CSi3 (P3m1), point defect Al_C (site 1 of 2), on 1 of 8 sublattice sites by MACE-MPA-0 (machine-learned potential) => substitution energy E_sub 1.7 eV
barium zirconium oxide BaZrO3 (I4/mcm), point defect Sb_Zr, on 1 of 6 sublattice sites by MACE-MPA-0 (machine-learned potential) => substitution energy E_sub 6.1 eV
SiCO4 (C2221) by HSE06 => calculated lowest direct band-gap energy E_dir 8.375 eV
hexagonal LiO (P63/mmc), (11-20) surface, 7.9 Å film by HSE06@PBE => E_vac − E_CBM 1.9 eV
Fe-Co compound FeCo2 (P-3m1) by PBE => electronic DOS in a window of about ±0.2 eV centered on the Fermi energy 1.024 states/eV per atom, average v_F 3.012 10⁵ m/s, DOS spin polarization near E_F -49.22 %, max. atomic spin moment m_s 2.353 μ_B
(110) chalcopyrite AgAlTe2 surface, d_slab = 6.6 Å by HSE06@PBE => E_vac − E_CBM 4.7 eV
MgHgSi2S5O (P1) by HSE06@PBE => calculated electronic band gap 1.7 eV
(100) Na4ZrCO6 surface (C2), d_slab = 14.0 Å by PBE => ionization potential (IP) 4.4 eV
(0001) hexagonal TaSi2 surface, d_slab = 11.0 Å by r2SCAN+SOC (remark: doubtful: it includes the strain energy of another functional's geometry) => surface formation energy 2.5 J/m²
HfSSe (P3m1), sheet, 5 layers by PBE => ionization potential (IP) 5.7 eV
tantalum niobium oxide TaNbO5 (P21/m) by PBEsol => calculated lowest direct band-gap energy E_dir 2.718 eV
(100) LaNi2B2C surface (I4/mmm), d_slab = 7.5 Å by PBEsol => work function Φ 3.9 eV
sodium lithium fluoride NaLi7F8 (Fm-3m) by mBJ => calculated electronic band gap 11.9 eV
Al3BiAsSb (P3m1), (11-20) surface, 8.6 Å film by r2SCAN+rVV10 => ionization potential (IP) 5.0 eV
AlIn2GaP4 (P-42m) by PBE (remark: doubtful) => average electron effective mass 0.11 m0
(11-20) In5As4Sb surface (R3m), d_slab = 8.7 Å by LAK => E_vac − E_CBM 3.8 eV
(11-20) ZrSiC2 surface (R3m), d_slab = 4.9 Å by PBEsol => work function Φ 3.6 eV
Cd3S2Se (P3m1), point defect Mn_Cd (site 5 of 6), on 1 of 18 sublattice sites by LDA (remark: doubtful: it includes the strain energy of another functional's geometry) => substitution energy E_sub 0.4 eV
iridium cobalt silicide IrCoSi2 (P21), (001) face, d_slab = 13.7 Å by PW91 => work function Φ 4.5 eV
MgSiTe3 (R3m), ultrathin sheet, 2 monolayers by r2SCAN => electronic DOS in a window of about ±0.2 eV centered on the Fermi energy 0.418 states/eV per atom
cesium silver aluminum chloride Cs2AgAlCl6 (Fm-3m), neutral point defect Ag_Al, 40-atom supercell, elemental reference states by PBEsol (remark: doubtful) => ΔE_f 4.3 eV
KSbO3 (R-3) by PBEsol (remark: doubtful: it includes the strain energy of another functional's geometry) => formation energy per atom -1.6 eV atom⁻¹
Hg4TeS3 (P-43m) by PBEsol => calculated electronic band gap 0.0 eV
nickel sulfide Ni3S2 (R32), (10-11) face, d_slab = 12.2 Å by r2SCAN+rVV10 => electronic DOS in a window of about ±0.2 eV centered on the Fermi energy 0.521 states/eV per atom
BiSbSeTe2 (Cm) by PET-OMAD-S (machine-learned potential) => atomic volume 31 Å³ per atom
(110) TiTaGe2Si2 surface (F222), d_slab = 6.3 Å by LDA => electronic DOS in a window of about ±0.2 eV centered on the Fermi energy 0.563 states/eV per atom
HfGeSi2N4O2 (P1) by r2SCAN (remark: doubtful: it includes the strain energy of another functional's geometry) => formation energy per atom -1.6 eV atom⁻¹
silver aluminum gallium telluride Ag2AlGaTe4 (I-4) by SCAN (remark: doubtful: it includes the strain energy of another functional's geometry) => formation energy per atom -0.3 eV atom⁻¹
TiTaO4 (I41md) by r2SCAN+rVV10 => total magnetic moment per atom 0.2 μB per atom
(11-20) InAlSbBi surface (R3m), d_slab = 4.6 Å by PBE => mean nearest-neighbour distance 2.735 Å, slab thickness d between the centres of the outermost atoms 2.986 Å, shortest interatomic distance 2.683 Å
tantalum mercury sulfide TaHgS2 (R-3m) by PBEsol => electronic DOS in a window of about ±0.2 eV centered on the Fermi energy 0.384 states/eV per atom, average v_F 5.544 10⁵ m/s
VMoN2 (P-6m2), (11-20) surface, 5.6 Å film by r2SCAN => surface formation energy 2.5 J/m²